Computed values

compound, system, functional, remark, binding energy to the surface (negative if bound) [eV]
"AlMe2(OiPr) adsorbed on 4H-SiC(0001), with one H on each top Si atom", "coverage 1.02 per nm², intact", HSE06-D3//r2SCAN+rVV10, "not checked against measurements; counts from the monomer, though the vapour can be largely dimers", -0.66
"MeOH adsorbed on fluorinated anatase TiO2(001), with 4.7 terminal F per nm²", "coverage 0.78 per nm², intact", RPBE-D3//r2SCAN+rVV10, not checked against measurements; the real surface's reconstruction is left out, -0.85